According to DFT-PBEsol, Hf0.75Zr0.25O2 (Pca2₁) doped with Si at 6.25% of the cation sublattice (fully relaxed Hf23Zr7Si2O64 supercell, one special quasi-random structure) (remark: not checked against measurements) has a mean optical permittivity of 5.12.
At the CCSD(T)//ωB97X-D3(BJ) level, the gas-phase ligand exchange HfH3I + SiH4 → HfH4 + SiH3I (remark: not checked against measurements) shows a reaction enthalpy at 298 K of 135.4 kJ/mol.
According to DFT-r2SCAN, a Co_Si center in trinickel silicide (Ni3Si) in Pm-3m (remark: not checked against measurements) has a solution energy (against bulk Co and bulk Si) of 2.28 eV.
According to DFT-r2SCAN, polar orthorhombic HfO2 (space group 29) with cation-site Tb at 6.25% and compensating O vacancies on 1.56% of the O sublattice (mechanically free, single SQS configuration Hf30Tb2O63, uniform polarization flip, spacer layers turn polar and polar layers turn into spacers) (remark: not checked against measurements; another path to the same state is lower) has a switching barrier of 67.7 meV per formula unit.
According to r2SCAN ΔSCF on r2SCAN+rVV10 geometries, an In atom (in C2H6In; bonded to 2 C, and to 2 O of the surface) of the adsorbed product of the step O-H* + InMe3 → O-InMe2* + CH4 on hydroxylated rutile SnO2(110), with 4.7 terminal OH and 4.7 bridging OH per nm² (coverage 0.78 per nm²) (remark: its lab check passed, but had no case like this; its calibration, in a metal, may not carry over; the product may have lower forms) has a core-level In 3d5/2 binding energy (from the vacuum level of the adsorbate-free surface, calibrated to one measured line) of 449.87 eV.
According to rev-vdW-DF2, the reaction Ir(cod)(Cp)* → Ir(cyclo[CCH2CH2CHCHCH2CH2CH])(Cp)* + H* on Ir(211) precovered with 7.7 O per nm² (1.82 nm² cell, cod: 1,5-cyclooctadiene) (remark: this method missed its lab check on clean surfaces' barriers; the barrier may be too high, as the path starts above the reactants' lowest state; the barrier may be too low, as DFT didn't follow the whole path; DFT didn't follow the whole path) has an activation barrier from the adsorbed reactant of 1.45 eV.
At the DFT-PBEsol level, diffusive transport of sulfur along the Rh(111)/TiN(111) coincidence interface (TiN terminated by N) (coincidence-site match of 16:13 surface cells, θ = 13.9°, TiN strain -0.4%, -0.4%) (remark: the same calculation in r2SCAN missed its lab check; an idealized interface) shows an energy of the substitutional S above the most stable state of S there of 0.00 eV and an energy of the pair of substitutional S and a vacancy on Rh sites above the most stable state of S there of 0.53 eV.
According to DFT-r2SCAN, Y-doped tetragonal (P42/nmc) Hf0.5Zr0.5O2 with Y on 12.5% of cation sites and compensating vacancies on 3.12% of O sites (εxx = εyy = 0% referred to the polar phase's (001) plane, this phase's own lowest-energy orientation, one SQS realization, Hf14Zr14Y4O62) (remark: the same calculation in r2SCAN+rVV10 missed its lab check; the tetragonal cell is distorted, and is tetragonal only on average) has an energy relative to the polar Pca21 film of 10.6 meV per formula unit.
At the ωB97M-V/SMD//B3LYP-D4 level, the cluster-model (Si10, H-capped, (100)-like) edge SiH2-Si bond under oxidation by H2O2 with HF in aqueous solution (one-step oxidation by 1 molar preassociated etchant with 3 added explicit waters) (remark: this method missed its lab check; the change with temperature is unreliable) shows a Gibbs energy barrier at 80 °C (largest rise from the reactants or any minimum reached first) of 134.0 kJ/mol and a log10 of the Eyring rate per bond in s⁻¹ (80 °C, 1 mol/L of preassociated etchant) of -7.0.
According to LAK on r2SCAN geometries, an O atom (bonded to 3 Ga; 3.01 Å from the defect) at an O vacancy (charge +2; the missing O was bonded to 1 In and 2 Ga; nearest metals Ga at 1.9 Å, Ga at 2.1 Å, In at 2.4 Å, In at 3.4 Å and In at 3.6 Å) in amorphous In-Ga oxide (In:Ga = 1:1) (remark: such values missed their lab check; a learned potential made the glass) has a quadrupole coupling C_Q of ¹⁷O of 5.87 MHz.
At the DFT-r2SCAN level, Mg,Ta:Hf0.5Zr0.5O2, orthorhombic Pbcn, 6.25% Mg + 12.5% Ta on cation sites (fully relaxed Hf13Zr13Ta4Mg2O64 supercell, one special quasi-random structure) (remark: not checked against measurements) shows a shortest edge of the pseudocubic cell of 4.905 Å, a middle edge of the pseudocubic cell of 5.205 Å and a longest edge of the pseudocubic cell of 5.720 Å.
According to PBEsol ΔSCF on r2SCAN+rVV10 geometries, a surface Ge atom (bonded to 3 Si, and to C of the adsorbate; 1.9 Å below the adsorbate-free surface's top heavy atom) beside reacted GaEt3 (split into C4H10ClGa (with Cl from the slab, on Cl) and C2H5 (on Ge)) on Si0.5Ge0.5(100)-(2×1), with one Cl on each dimer atom (coverage 0.82 per nm²) (remark: its lab check passed, but had no case like this; one random arrangement of the alloy; a 3p hole stands in for the 3d one; other products may be lower) has a core-level Ge 3d5/2 binding energy (from the vacuum level of the adsorbate-free surface, calibrated to one measured line) of 34.98 eV and a core-level Ge 3d5/2 binding-energy shift (relative to the substrate's own line) of 0.02 eV.
At the r2SCAN+rVV10 level, the removal of one surface atom as NH3(g) on H/NbN(100) with 20.6 H atoms nm⁻² adsorbed on the originally clean surface (periodic surface cell, 0.78 nm² in area) (remark: not checked against measurements; a rebuilt layer, which a real surface needn't reach; an upper bound) shows a removal energy (at the easiest site found, with any ligands taken from the surface) of 1.13 eV.
According to DFT-r2SCAN, a Ga atom (bonded to 4 O; 3.17 Å from the defect) at interstitial H (charge -1; as H on metal; nearest metals Zn at 1.6 Å, Zn at 1.8 Å, Ga at 3.2 Å, Ga at 3.4 Å and Zn at 3.5 Å) in amorphous gallium-zinc oxide (1:2 Ga:Zn) (remark: such values missed their lab check; a learned potential made the glass; usually not the lowest form at this charge; includes a lasting rearrangement of the glass) has a quadrupole coupling C_Q of ⁷¹Ga of 23.7 MHz and a field-gradient asymmetry η of 0.02.
According to LC-ωPBE-D3(BJ)/SMD//B3LYP-D4, Si(CH3)(OH)2–OSiH3 + OH⁻(aq) (Si–O cleavage, low-k SiCOH cluster model) (etchant 1 mol dm⁻³, 1 additional explicit solvent water, associative mechanism) (remark: this method missed its lab check; the change with temperature is unreliable; with so few waters the barrier may be far off) has a log10 of the Eyring rate per bond in s⁻¹ (80 °C, 1 mol/L of etchant) of 4.5.
At the DFT-r2SCAN level, an O atom (bonded to 2 In, 1 Ga and 1 Zn; 3.67 Å from the defect) at an O vacancy with one H 2.9 Å away (charge -1; as H on metal; the missing O was bonded to 2 In, 1 Ga and 1 Zn; the metals nearest to the vacant site are In at 1.4 Å, Ga at 1.7 Å, In at 2.5 Å, Zn at 2.5 Å and In at 3.6 Å) in amorphous In-Ga-Zn-O (In:Ga:Zn = 3:1:1) (remark: not checked against measurements; a learned potential made the glass; metals trap two of the electrons, and in HSE06 such forms are almost never as stable as charge +1; without the cell's charged background, about 0.2 eV higher per unit of positive charge; with the core hole its sign may differ) shows an initial-state O 1s binding-energy shift (relative to its element's mean in the defect-free film) of 0.28 eV and an initial-state O 1s binding-energy shift (relative to the same atom without the defect) of 0.06 eV.
According to HSE06-D3(BJ)//r2SCAN+rVV10, the reaction GaCH3(g) → GaCH3* (adsorption of a growth species) on clean (110)-oriented InAs surface (slab model with a 1.57 nm² lateral cell) (remark: not checked against measurements) has an adsorption energy (negative if bound) of -1.73 eV.
According to r2SCAN+rVV10 on r2SCAN geometries, a single interstitial Ca atom in a-Zr2Al2O7 (EF = Eg/2 above the VBM) (remark: not checked against measurements; a learned potential made the glass) has a most stable charge state of 2 e.
According to DFT-r2SCAN, interstitial O in TaSi2 in P6222 (another low site, O next to 2 Si and 2 Ta, 1.40 Å from the nearest ideal Si site) (remark: rough, from a coarse k-mesh) has a relaxation volume of 10.8 Å³.
According to HISS, H_i near the a-La2O3/a-SiO2 interface (4.2 Å inside a-SiO2 from interface 1, coordinated by 1 O (q = +1) or 1 Si (q = -1)) (remark: one site in one model; a metastable level in HSE06; its depth differs with its charge; the same calculation in HSE06 missed its lab check) has a transition level above valence band of amorphous La2O3 (0/-1) of 2.52 eV.
At the r2SCAN with HSE06 band edges level, Ir on In's site in InAl7N8 in Cm (an ordered alloy) (remark: spin-orbit coupling matters here, and is left out; less sure for a partly filled d or f shell; the host's gap may be too narrow) shows a transition level above valence band (+2/+1) of 1.72 eV, a transition level below conduction band (+2/+1) of 2.82 eV, a transition level above valence band (+1/0) of 2.44 eV, a transition level below conduction band (+1/0) of 2.09 eV, a transition level above valence band (0/-1) of 3.10 eV and a transition level below conduction band (0/-1) of 1.44 eV.
According to B3LYP-D4/C-PCM, the fourth transition state in the aqueous cleavage of the Si-O bond of Si(OH)3-OH by water (helped by HF) (3 further explicit waters, etchant at 1 mol/L, associative path; at this point: Si-O breaks and H transfer) has a Si-O distance (bond to the leaving group) of 2.247 Å and a magnitude of the imaginary frequency of 154 cm-1.
At the DFT-r2SCAN level, an O atom (bonded to 4 In at 2.08 to 2.28 Å) (the lower in coupling of 2 such) in amorphous In2O3 (defect-free, quenched sample 7) (remark: such values missed their lab check; a learned potential made the glass; the sign means little, as η is near 1) shows a quadrupole coupling C_Q of ¹⁷O of -2.17 MHz and a field-gradient asymmetry η of 0.93.
According to LAK with a full core hole on r2SCAN geometries, an O atom (neighbours Ga at 1.94 Å (which has 5 O), Zn at 2.04 Å (4 O), Zn at 2.19 Å (4 O), Zn at 2.22 Å (5 O)) in amorphous In-Ga-Zn oxide (In:Ga:Zn = 1:3:6) (defect-free, quenched sample 5, 1 eV broadening, energy scale calibrated to ZnO's measured peak) (remark: such values missed their lab check; a learned potential made the glass) has an onset of the O K-edge absorption (where the cross-section reaches 0.25 Mb) of 531.57 eV, a centroid of the O K-edge absorption (over 528 to 548 eV) of 538.38 eV, a peak energy of the O K-edge absorption (1st of 3 peaks) of 533.9 eV, a peak energy of the O K-edge absorption (2nd of 3 peaks) of 537.3 eV and a peak energy of the O K-edge absorption (3rd of 3 peaks) of 545.8 eV.
According to ωB97X-D3(BJ), gaseous Ru(CH3CH2O)(C2H5)(CO)2 has a dipole moment of 1.35 D.
According to RPBE, tantalum trialuminide (TaAl3) in I4/mmm (D022 structure, shear on the (001) plane in the [010] direction, remaining stresses relaxed to zero) has a true shear stress (at 21% shear strain) of 14.8 GPa.
According to DFT-HSE06, a Sc_Mg-Sc_Mg pair in rock salt magnesia (charge +1, spin 1/2, about D2h symmetry, nucleus: Sc with 6 O at 2.11 to 2.17 Å, part of the defect and with the most spin, mean of 2 alike) (remark: not checked against measurements) has a quadrupole coupling eQVzz/h of ⁴⁵Sc of 1.94 MHz and a field-gradient asymmetry η of 0.45.
At the r2SCAN+rVV10 on rev-vdW-DF2 geometries level, an ordered monolayer of the phosphonic acid C6H2F5O3P (R-PO(OH)2 → RPO3H* + ½ H2, R = pentafluorophenyl) on pristine RuAl(110) (2.66 × 10¹⁴ molecules/cm², 1 per cell) (remark: this kind of calculation missed its lab check; r2SCAN+rVV10's magnetism here may be an artefact; such changes were mostly too negative) shows a change in work function on coating of 0.03 eV.
According to rev-vdW-DF2, the band of the symmetric Ru-O stretch of O bonded to three Ru and Ti (the lower in wavenumber of 2 such; one mode per cell) at the reacting site after the step TiCl4 → TiCl3* + Cl* on O/Ru(0001) at θ = 1/4 ML, hcp hollow sites, (2×2) (computational cell 1.0 nm² in area) (remark: not checked against measurements; the product may have lower forms) has an infrared intensity (per cell, field normal to the surface) of 1.5 km/mol.
At the r2SCAN+rVV10 level, cleavage on the (010) plane of P in Cmce (black-phosphorus-type structure, axes a < c < b, cut between atomic planes 3.22 Å apart) (remark: on a k-mesh that may miss the band edges) shows a calculated band gap (at a rigid opening of 0.15 Å) of 0.00 eV, a calculated band gap (at a rigid opening of 0.3 Å) of 0.02 eV, a calculated band gap (at a rigid opening of 0.45 Å) of 0.03 eV, a calculated band gap (at a rigid opening of 0.6 Å) of 0.05 eV, a calculated band gap (at a rigid opening of 0.64 Å) of 0.05 eV and a calculated band gap (at a rigid opening of 0.8 Å) of 0.07 eV.
According to r2SCAN+rVV10, an Ag_i center in zinc blende ZnTe (remark: the guest may have taken a host atom's site) has a distance from the Ag atom to its nearest neighbour, Zn (charge -1) of 2.66 Å.
According to DFT-r2SCAN, a Ti vacancy in a stack of amorphous HfO2 and amorphous SiO2 between TiN(001) electrodes with 1.7 more O per nm² (4.2 Å inside the electrode from interface 1 (with the amorphous HfO2), at a site bonded to 6 N, 8.6×10¹³ per cm²) (remark: one site in one model; only its sign was checked against measurements) has a shift of the electron barrier (positive if the effective work function rises) of -0.03 eV.